Computed values

When Al(CH₃)₃F* + IrF₅* -> Al(CH₃)₂F* + Ir(CH₃)F₅* on Al/Ir-terminated IrAl (110) is calculated with harmonic transition-state theory on RPBE//rev-vdW-DF2 (remark: probably too high; only an estimate, as no saddle converged), the log10(k_f/s⁻¹) at 200 °C, per site at unit coverages is -6.6, the log10(k_f/s⁻¹) at 300 °C, per site at unit coverages is -2.9, the log10(k_f/s⁻¹) at 400 °C, per site at unit coverages is -0.4 and the common logarithm of the rate constant of the back reaction in s⁻¹ per site, at 300 °C and unit coverages is -2.9. We ran DD-PBE0 on r2SCAN geometries on an extra La atom in amorphous SiOCN with 11% H (Fermi level at mid-gap) (remark: not checked against measurements; the glass is a bond-switching model) and found that its most stable charge state is 1 e. When the second transition state in the aqueous cleavage of the Si-N bond of Si(OSiH3)3-NHSiH3 (a cluster model of silicon oxynitride) by water (helped by H3PO4) (3 further explicit waters, etchant at 1 mol/L, associative path; at this point: H transfer) is calculated with B3LYP-D4/C-PCM, the d(Si–N) for the bond to the leaving group is 2.017 Å and the abs(ν_imag) is 609 1/cm. We ran DFT-r2SCAN on O at the Σ7 (111) twist grain boundary in fcc Cu (interstitial, 0.86 solute atoms per nm²) (remark: the solute changed the boundary's structure) and found that its minimum O-Cu internuclear distance is 2.00 Å, its Bader charge q_B of the O impurity is -1.14 e and its grain boundary expansion relative to the clean boundary, measured along the boundary normal is 0.04 Å. When the reaction SiH3* → SiH2* + H* (decomposition of an adsorbed fragment; the group's H moves to a surface Si atom that is three or more bonds from its site, and its Si atom bonds to a surface Si atom that is two bonds from its site) at the two atoms of one dimer (Si-SiH3 and Si-H) on otherwise clean (2×1)-Si(001) with a lone P atom right below the active site (surface cell area 2.36 nm²) is calculated with transition-state theory on r2SCAN+rVV10 (remark: this method missed its lab check on barriers; a bare dimer is flat rather than buckled in some state; a lower path may exist; its electronic state is in doubt), the log₁₀ of the first-order rate constant for barrier crossing at 400 °C, in s⁻¹ is 6.8, the log₁₀ of the first-order rate constant for barrier crossing at 600 °C, in s⁻¹ is 8.2, the log₁₀ of the first-order rate constant for barrier crossing at 800 °C, in s⁻¹ is 9.0 and the log₁₀ of the first-order rate constant for barrier crossing at 1000 °C, in s⁻¹ is 9.6. We ran harmonic transition-state theory on r2SCAN+rVV10//rev-vdW-DF2 on the reaction H2* → 2 H* on Mo(110) precovered with 6.2 Br per nm² (1.12 nm² cell) (remark: the same calculation in rev-vdW-DF2 missed its lab check on clean surfaces' barriers) and found that its log10 of the rate constant of the forward reaction in s⁻¹ at 200 °C is 13.0, its log10 of the rate constant of the forward reaction in s⁻¹ at 300 °C is 13.0, its log10 of the rate constant of the forward reaction in s⁻¹ at 400 °C is 13.0, its common logarithm of the rate constant of the back reaction in s⁻¹ per site, at 300 °C and unit coverages is 4.1 and its decadic logarithm of the reactive sticking coefficient at 300 °C in the absence of blocking by the layer is 0.0. When the reaction CoCp2 → Co(C5H5)* + C5H5* (CoCp2 = bis(cyclopentadienyl)cobalt) on bare Ru(0001) (1.01 nm² cell, gas at 10 Pa) is calculated with transition-state theory on r2SCAN+rVV10 (remark: this method missed its lab check on sticking probabilities; a higher saddle may lie on the way; an unconfirmed saddle; with estimated vibrations), the log10 of the attempt frequency for reaction from the adsorbed state in s⁻¹ at 250 °C is 11.8 and the log10 k_fwd (k_fwd in s⁻¹, adsorbed reactant) at 250 °C is 8.3. We ran DFT-HSE06 on a zinc-site vacancy in indium gallium zinc oxide (P2/m) (Ga and Zn ordered in rows, charge +1, spin 1/2, about C1 symmetry, nucleus: Ga with 5 O at 1.86 to 2.07 Å, 2.88 Å from the atom with the most spin) (remark: the state is in doubt; the isotropic part lacks core polarization) and found that its A_iso(⁶⁹Ga) is -30.9 MHz and its anisotropic part (A∥ − a_iso)/2 of the ⁶⁹Ga hyperfine interaction is 0.55 MHz. We ran PBEsol ΔSCF on r2SCAN+rVV10 geometries on a C atom (bonded to 3 H and O; one of 4 alike) of gaseous tetramethoxygermane (Ge(OMe)4) (free molecule) and found that its carbon 1s ionisation energy referred to the vacuum level and calibrated against one measured line is 292.12 eV and its XPS chemical shift of C 1s vs. C bonded to 4 H in CH₄(g) is 1.28 eV. When the reaction [C11H19O2]* + Hf(NMe2)4 → NMe2* + [C11H19O2]Hf(NMe2)3 (Hf(NMe2)4 = tetrakis(dimethylamido)hafnium) at a full inhibitor layer of 2,2,6,6-tetramethyl-3,5-heptanedione (enol) (bound by Hthd + OH* → C11H19O2* + H2O; 1.4 per nm²) on amorphous SiO2 with 4.1 OH per nm² (1.45 nm² cell, gas at 10 Pa) is calculated with transition-state theory on optB88-vdW//r2SCAN+rVV10 (remark: not checked against measurements; a higher saddle may lie on the way; one patch of a glass that a learned potential made; the reference layer relaxed to a lower form; the slab has a lower form; with estimated vibrations), the lg(r_net / s⁻¹) per site, competing pathways excluded, T = 150 °C is -31.6, the lg(r_net / s⁻¹) per site, competing pathways excluded, T = 250 °C is -26.6 and the lg(r_net / s⁻¹) per site, competing pathways excluded, T = 350 °C is -23.1. When SiO adsorbed at the Ru/Si-terminated (110) face of CsCl-type RuSi is calculated with RPBE//rev-vdW-DF2 (remark: the same calculation in rev-vdW-DF2 missed its lab check on binding energies; a pose that displaces a surface atom is lower), the ΔG of adsorption at 200 °C and a pressure of 10 Pa, harmonic adsorbate model is -0.46 eV, the ΔG of adsorption at 300 °C and a pressure of 10 Pa, harmonic adsorbate model is -0.23 eV and the ΔG of adsorption at 400 °C and a pressure of 10 Pa, harmonic adsorbate model is -0.01 eV. We ran harmonic transition-state theory on RPBE//rev-vdW-DF2 on splitting of chemisorbed CH₃F into adsorbed CH₃ and a fluorine adatom on Al-terminated θ-CuAl₂(001) (remark: a structure isn't fully relaxed) and found that its log10 of the rate constant of the forward reaction in s⁻¹ at 200 °C is 9.3, its log10 of the rate constant of the forward reaction in s⁻¹ at 300 °C is 9.9, its log10 of the rate constant of the forward reaction in s⁻¹ at 400 °C is 10.3, its common logarithm of the rate constant of the back reaction in s⁻¹ per site, at 300 °C and unit coverages is -11.7 and its log10 of the reaction probability per gas-surface collision at 300 °C is -5.6. When the elementary step TiHI₃(ads) + H(ads) → TiI₃(ads) + H₂(ads) on the Al-terminated (110) surface of Al₃Ti is calculated with RPBE//rev-vdW-DF2 (remark: this method puts whole depositions too far uphill), the ΔE of reaction with adsorbates at infinite separation is 0.29 eV. We ran r2SCAN on r2SCAN+rVV10 geometries on a surface Ge atom (bonded to 4 Ge, and to Mo of the adsorbate; 1.8 Å below the adsorbate-free surface's top heavy atom) beside the adsorbed product of the step MoO2Cl2 → MoO2Cl* + Cl* on bare Ge(100), with buckled dimers (p(2×2)) (coverage 0.78 per nm²) (remark: the product may have lower forms) and found that its Bader effective charge of germanium in the ground state is -0.23 e and its net Bader charge of the core-ionized germanium atom, core-hole charge included is -0.52 e. We ran DFT-HSE06 on hafnium-site silver in monoclinic hafnium(IV) oxide (P2₁/c) (net spin moment: 0 μB for charge +1, 1 μB for charge 0) (remark: one charge is never the lowest (negative U); the carrier changes its orbital on the way; one vibration describes it poorly; the host also self-traps holes; from an extrapolated curve; such barriers missed their lab check, and real ones can be far lower) and found that its height of the crossing point above the initial-state minimum in the configuration coordinate diagram, hole capture at q = 0 is 0.38 eV. When interstitial F in TiN (Fm-3m) (most stable site, F next to 4 Ti and 4 N) is calculated with DFT-r2SCAN, the F LVM energy (lowest of 3 modes, fixed host) is 70 meV, the second-lowest of the three local vibrational mode energies of F (host atoms fixed) is 70 meV and the vibrational quantum hν of F in a rigid host (stiffest of three modes) is 70 meV.